Calculations on the C4N4S3 (1 1 1) surface [Pbcn, No. 60] with r2SCAN+rVV10 yield a surface energy per unit area of 0.2 J/m2. With DD-RSH-CAM, as a correction to r2SCAN, we obtain for the Al4B4BaO14Pb (0 0 1) surface [P-1, No. 2] an ionization energy (IE) calculated with the DD-RSH-CAM hybrid functional of 7.40 eV and an electron affinity χ calculated with DD-RSH-CAM of -0.02 eV. With r²SCAN, we obtain for antiperovskite Mn3NZn a modulus of elasticity in shear of 79 GPa and a Young modulus of 197 GPa. Calculations on AlCY2 [P6_3/mmc, No. 194] with r²SCAN yield an atomic volume of 22 A^3/atom. Calculations on Co3Pd2Ru [P4mm, No. 99] with r²SCAN yield a maximum on-site magnetic moment of 2.13 μ_B, a μ0M of 1.23 T, an absolute spin polarisation at the Fermi level of 33 % and an energy change from FM to the most stable non-FM ordering of 6 meV per magnetic atom. Calculations on AsBr8Cl24I12Sb3 [P1, No. 1] with r²SCAN yield a high-frequency dielectric constant ε∞ (r2SCAN) of 4.66. With r2SCAN+rVV10, we obtain for I12NaRuSc6 [P1, No. 1] an atomic volume of 33 A^3/atom. With r2SCAN+U, we obtain for CuNiVO4 [Imma] a theoretical bandgap of 0.8 eV.